With derived from displacements and Berry phases for the dielectric response (r2SCAN), we obtain for MgMn2SnO6 [R3] a frequency of the softest polar mode of 151 cm^-1.